Calculated properties

Compound  Space group  System  Theory  Remark  Result
substitution equilibrium [Si(C₃H₂O₄)(OH)₄]²⁻ + C₃H₄O₄ ⇄ [Si(C₃H₂O₄)₂(OH)₂]²⁻ + 2 H₂O in aqueous medium  -  ligand, in any protonation state: malonate  r2SCAN-D4/SMD//B3LYP-D4 with no outer waters  not checked against measurements, and ωB97M-V/SMD's mean absolute error on binding constants is 9.3 log units  log10 of the equilibrium constant at 25 °C 5.7
WSe2  P63/mmc  2H polytype, in shear on (0001) along [2-1-10], other stresses relaxed  r2SCAN+rVV10  -  true shear stress (at 8.8% shear strain) 0.65 GPa; true shear stress (at 10.5% shear strain) 0.56 GPa
Al8SbAs7  F-43m  K on Al's site, an ordered alloy, on the 16e site with 4 As neighbours at a mean 2.48 Å  DD-RSH-CAM  -  lowest stable charge -2 e
layered hexagonal (held flat) GaN with Zn on 25% of the cation sites and Ge on 25% of the cation sites  -  stress-free, one quasi-random Ga24Zn12Ge12N48 cell  HSE06 on r2SCAN+rVV10 geometries  not checked against measurements  highest filled level relative to the wurtzite phase's (aligned at the anions) 0.18 eV; lowest empty level relative to the wurtzite phase's (aligned at the anions) -0.16 eV
wurtzite gallium mononitride  P6₃mc  nitrogen antisite on the gallium site (N(Ga)), charge -2, spin 1, about C1 symmetry, nucleus: Ga with 4 N at 1.91 to 1.94 Å, 2.72 Å from the atom with the most spin  HSE06  the state is in doubt; the ground state is unsure  quadrupole coupling eQVzz/h of ⁶⁹Ga 22.9 MHz; field-gradient asymmetry η 0.60; net spin on the atom (in its Voronoi cell) 0.049 electrons; net s spin on the atom (in its PAW sphere) 0.015 electrons; net p spin on the atom (in its PAW sphere) 0.031 electrons; net d spin on the atom (in its PAW sphere) 0.014 electrons
elementary step MoNBr₂* + H* → MoNBr* + HBr* on β-Mo₂N(001) with mixed Mo/N termination  -  -  RPBE//rev-vdW-DF2  this method puts whole depositions too far uphill  reaction energy (each species adsorbed separately) 1.62 eV
Sn–O scission reaction between H₃PO₄ and a water-solvated tin silicate cluster (Sn(OH)₃-OSi(OH)₃)  -  explicit solvation by 3 further H2O, 1 mol dm⁻³ etchant, mechanism in which the metal first coordinates the new ligand  LC-ωPBE-D3(BJ)/SMD//B3LYP-D4  this method missed its lab check; includes the metal's uptake of water; the metal may hold too few waters; forms with a further bridge, which can be much lower, were left out  Gibbs energy of the reactant complex relative to the separated reactants (25 °C) -42.9 kJ/mol; Gibbs energy of the first transition state relative to the separated reactants (Sn-O forms and H transfer, 25 °C) -11.2 kJ/mol; Gibbs energy of the product complex relative to the separated reactants (25 °C) -62.1 kJ/mol
S substituting for Ir at the Σ3 (111)[1-10] symmetric tilt grain boundary in CsCl-type IrAl  -  one solute atom per 0.62 nm²  RPBE  not checked against measurements; the solute relaxes over 1 Å off that site  segregation energy from a substitutional site in bulk IrAl (negative if bound) (most stable site) -1.99 eV
In atom dissolved interstitially in amorphous Zr₂Al₂O₇  -  +3 charge state, average over supercells  HSE06 on r2SCAN geometries  not checked against measurements; a learned potential made the glass; a lower path may be missing  barrier to migrate 10 Å from its lowest site 3.87 eV
bare tetragonal SrTiO3(001), SrO-ended  -  etch step PF3(g) → F (on 3 Sr and 1 Ti) + PF2 (on 1 O and 2 Sr), with the surface's Ti-O, Sr-O and Sr-O parted (PF3 breaking its P-F bond), 1.21 nm² cell  r2SCAN+rVV10  not checked against measurements  reaction energy (from the separated reactants to the product) -3.11 eV
near-interfacial V_O in a stack of nitrided SiO₂ on the polar basal planes of 4H-SiC  -  2.3 Å into the amorphous SiO2 from interface 1, the Si face, (0001), of 4H-SiC against nitrided SiO2, total charge 0, reaction: among the atoms of Si-Si + HF, a step that breaks Si-Si and F-H and forms Si-H, Si-H and Si-F  HISS  one path at one site in one model; a more direct path may be much lower; not checked against measurements  forward barrier 1.59 eV; reverse barrier 1.55 eV
wurtzite aluminium nitride  P6₃mc  manganese replacing aluminum (Mn(Al)), net magnetization 3 μB (q = +1), 4 μB (q = 0)  HISS  such values missed their lab check  emission width at 0 K (electron capture at charge +1) 0.67 eV
amorphous gallium zinc oxide with an atomic Ga:Zn ratio of 5:1  -  Ga atom (bonded to 5 O at 1.85 to 2.05 Å), defect-free, melt-quenched sample 8  r2SCAN  such values missed their lab check; a learned potential made the glass  quadrupole coupling C_Q of ⁷¹Ga 4.7 MHz; field-gradient asymmetry η 0.21
aqueous conversion of [Ce(C6H12NO4)(H2O)4]²⁺ (distorted dodecahedral, doublet, ligand bound by 2 alcohol OH, 1 amine N and 1 carboxyl O, protonated at coordinated alcohol O ×2) to [Ce(C6H12NO4)(H2O)5]²⁺ (capped square antiprismatic, doublet, ligand bound by 2 alcohol OH, 1 amine N and 1 carboxyl O, protonated at coordinated alcohol O ×2)  -  balanced by liquid water; ligand, in any protonation state: bicinate  LC-ωPBE-D3(BJ)/SMD//B3LYP-D4 with no outer waters  not checked against measurements  standard Gibbs energy change at 25 °C 5.5 kJ/mol
solution-phase equilibrium C₂H₅NO₂ + [TiO(H₂O)₅]²⁺ ⇌ [Ti(C₂H₄NO₂)(OH)(H₂O)₃]²⁺ + 2 H₂O (solvent: water)  -  ligand, in any protonation state: acetohydroxamate  PBE0-D3(BJ)/SMD//B3LYP-D4 with 12 explicit outer waters  not checked against measurements, and ωB97M-V/SMD's mean absolute error on binding constants is 2.5 log units  log10 of the equilibrium constant at 25 °C 6.6
vanadium in place of an tungsten atom in amorphous W₆₄B₂₀N₁₆  -  mean value over the sites sampled  r2SCAN  not checked against measurements; a learned potential made the glass  substitution energy (against bulk V and bulk W) -0.97 eV
cubic wolfram  Im3̄m  kink in the [11̄1]-oriented step on the (110) surface, from high-index vicinal planes (17 14 5̄) and (15 10 3̄), not reconstructed, terraces 9.2 and 8.8 Å across, interkink distances 11.8 and 10.0 Å, average over the step's two kink geometries  RPBE on rescaled PBEsol geometries  the same calculation in r2SCAN+rVV10 missed its lab check  kink formation energy 416 meV; mean distance between thermal kinks (estimated at 25 °C for independent kinks) 1.5e+06 nm; mean distance between thermal kinks (estimated at 200 °C for independent kinks) 3700 nm; mean distance between thermal kinks (estimated at 400 °C for independent kinks) 180 nm
clean InN(11-20)  -  reaction GeH4(g) → GeH3* + H* (dissociative adsorption; GeH3 goes to the N atom and H to the In atom) at two bonded surface atoms (bare In and bare N), 1.40 nm² cell  RPBE//r2SCAN+rVV10  r2SCAN+rVV10 missed its lab check on barriers  activation barrier (from the adsorbed state) 0.71 eV; transition-state energy (relative to the separated reactants) 0.85 eV; reverse barrier 1.48 eV; overall barrier (largest rise from any state to a later one) 0.85 eV
the gas-phase reaction Si(OCH3)3(CH2CH2CH3) + cyclo[NHSiH2NHSiH2] → Si(OCH3)2(CH2CH2CH3)(NHSiH2NHSiH2OCH3)  -  second reactant: a molecular model of a silazane ring of two Si; surface modeled: silicon nitride  transition-state theory with Eckart tunneling on PBE0-D3(BJ)//ωB97X-D3(BJ)  not checked against measurements; a structure keeps a stray imaginary mode; a lower saddle may exist  log10 of the rate constant in cm³ molecule⁻¹ s⁻¹ (100 °C, high-pressure limit) -20.3; log10 of the rate constant in cm³ molecule⁻¹ s⁻¹ (200 °C, high-pressure limit) -19.7; log10 of the rate constant in cm³ molecule⁻¹ s⁻¹ (300 °C, high-pressure limit) -19.2; log10 of the rate constant in cm³ molecule⁻¹ s⁻¹ (400 °C, high-pressure limit) -18.9
O-doped AlAs (F-43m, 3.4×10²⁰ cm⁻³, 1.56% of As sites substituted)  -  regular array of uncharged dopant atoms, r2SCAN-optimized cell of the undoped host, site point group 3m, spin-orbit effects omitted  r2SCAN  not checked against measurements  calculated mean energy of the majority-spin impurity band in the gap (above the valence band edge) 0.91 eV; calculated bottom of the majority-spin impurity band in the gap (above the valence band edge) 0.70 eV; calculated top of the majority-spin impurity band in the gap (above the valence band edge) 0.96 eV; filling of the majority-spin impurity band in the gap 100 %; share on O of the majority-spin impurity band in the gap 12 %; share on O's neighbors of the majority-spin impurity band in the gap 35 %
orthorhombic dinickel silicide  Pnma  P on Si's site near Si on Ni's site, replacing one 4c Ni atom whose nearest neighbor is Si at 2.29 Å  LAK + defect scattering theory  not checked against measurements; another form has nearly the same energy  residual resistivity in the dilute limit (averaged over directions) 26.5 μΩ cm per at.%
gaseous Pt(MeCp)HMe2  -  name: hydridodimethyl(methylcyclopentadienyl)platinum  G0W0@ωB97X-D3(BJ)//ωB97X-D3(BJ)  not checked against measurements  binding energy of occupied level 13 (counted from the highest, with levels of like energy grouped) 14.6 eV; binding energy of occupied level 14 (counted from the highest, with levels of like energy grouped) 14.9 eV; binding energy of occupied level 15 (counted from the highest, with levels of like energy grouped) 17.1 eV; binding energy of occupied level 16 (counted from the highest, with levels of like energy grouped) 17.9 eV; binding energy of occupied level 17 (counted from the highest, with levels of like energy grouped) 18.3 eV; binding energy of occupied level 18 (counted from the highest, with levels of like energy grouped) 21.1 eV
gaseous SbMe2(NEt2)  -  name: (diethylamido)dimethylantimony  G0W0@ωB97X-D3(BJ)//ωB97X-D3(BJ)  -  binding energy of occupied level 1 (counted from the highest, with levels of like energy grouped) 7.9 eV
Mo(CO)₅* → Mo(CO)₄* + CO* on the Mo/Si-terminated tetragonal MoSi₂(110) surface  -  -  harmonic transition-state theory on RPBE//rev-vdW-DF2  a pose with a barely broken bond is lower; the barrier may be far too high, as the path may not begin at the reactant's lowest pose; no saddle, as the path falls straight to the products  log10 of the forward rate constant in s⁻¹ (200 °C) 13.0; log10 of the forward rate constant in s⁻¹ (300 °C) 13.1; log10 of the forward rate constant in s⁻¹ (400 °C) 13.1